DFT results

TaWGeSi3 in P4mm, +1.6% biaxial strain in the (100) plane; PET-MAD-S 1.6 (machine-learned potential); min. optical phonon freq. at Γ (imag. as negative): 122.4 cm-1